Simulation summary

| Compound | Space group | System | Method | Remark | Result |
|---|---|---|---|---|---|
| tetrataenite (NiFe) | - | - | EAM (force field) | - | lowest zone-centre optic mode frequency (negative when imaginary) 199.9 cm-1 |
| rhombohedral CsKLuInCl$_{6}$ | R3, rhombohedral | - | TASK | doubtful | electron effective mass 1.18 m_e |
| tetragonal Ca$_{8}$Cu$_{3}$Ag | P422, tetragonal | - | r2SCAN | - | lowest zone-centre optic mode frequency (negative when imaginary) -63.11 cm-1 |
| trigonal Al$_{8}$P$_{4}$As$_{3}$Sb | P3m1, trigonal | uniaxial strain ε = -1.5% along [11$\bar{2}$0] | r2SCANh | - | calculated band gap E$_{g}$ 0.9 eV |
| trigonal Ra$_{2}$ZnF$_{6}$ | P$\bar{3}$m1, trigonal | - | PBEsol | - | static dielectric constant 14 |
| tetragonal SrCu$_{2}$GeP | I4mm, tetragonal | fixed SrPd$_{2}$GeP cell | r2SCAN | - | electronic DOS in a window of about ±0.2 eV centered on the Fermi energy 0.262 states/eV per atom; polarization-averaged intraband plasma energy 4.366 eV; ω$_{p}$ (basal plane) 4.498 eV; c-axis unscreened plasma energy 4.088 eV; (ρλ)_avg over directions 19.04 10⁻¹⁶ Ω m²; resistivity–mean free path product in the basal plane 18.54 10⁻¹⁶ Ω m² |
| orthorhombic K$_{2}$O | Pnma, orthorhombic | - | M11-L | - | calculated lowest direct bandgap 2.534 eV |
| monoclinic Pd$_{2}$InF$_{8}$ | C2/m, monoclinic | uniaxial strain ε = +0.5% along [010] | HISS | - | electronic DOS in a window of about ±0.4 eV centered on the Fermi energy 0.101 states/eV per atom; strain energy E$_{s}$ 0.163 meV/atom; uniaxial normal stress (compression negative) 0.745 GPa |